Computed values

Crystal & Space group & Case & Method & Remark & Specific surface energy [J/m^2] \\
\hline
NaCo9Si4 & I4/mcm & (100) surface & r2SCAN meta-GGA & - & 2.02 \\
MoAl5 & P6322 & (20-21) surface & r2SCAN meta-GGA & - & 1.69 \\
(0001)-oriented B8 MgTe surface & - & - & r2SCAN+rVV10 & perhaps lowered by a distortion & 0.16 \\
(013)-oriented Th$_2$MnN$_3$ surface & Immm, no. 71 & - & r2SCAN meta-GGA & - & 1.28 \\
(001)-oriented MoFeBi$_2$O$_7$ surface & Cc, no. 9 & - & r2SCAN+rVV10 & may be polar & 0.83 \\
LuTaOs4Sn2 & P4/mmm & (112) surface & r2SCAN meta-GGA & - & 2.09 \\
(21$\bar{3}$0)-oriented AgRb$_3$O surface & P6$_3$/mmc, no. 194 & - & r2SCAN meta-GGA & - & 0.13 \\
(100)-oriented MoLaN$_3$ surface & Pna2$_1$, no. 33 & - & r2SCAN meta-GGA & - & 1.36 \\
(010)-oriented Cr$_5$Si$_3$ surface & F222, no. 22 & - & r2SCAN meta-GGA & - & 1.89 \\
(311)-oriented Al$_2$BeO$_4$ surface & Fd$\bar{3}$m, no. 227 & - & r2SCAN meta-GGA & may be polar & 2.00 \\
(102)-oriented AlRhMn surface & P4/mmm, no. 123 & - & r2SCAN meta-GGA & - & 2.06 \\
(10$\bar{1}$1)-oriented NiNaO$_2$ surface & P3$_1$21, no. 152 & - & r2SCAN meta-GGA & may be polar & 0.88 \\
Ba2Fe3IrAs4 & P4/nmm & (111) surface & r2SCAN meta-GGA & perhaps lowered by a distortion & 0.85 \\
(0001)-oriented GdPr$_5$O$_8$ surface & P3m1, no. 156 & - & r2SCAN meta-GGA & may be polar & 0.70 \\
MgZr2O2N2 & F-43m & (110) surface & r2SCAN meta-GGA & - & 1.39 \\
(010)-oriented Mn$_4$CsAsS$_3$ surface & Cmcm, no. 63 & another cut & r2SCAN meta-GGA & may be polar & 0.41 \\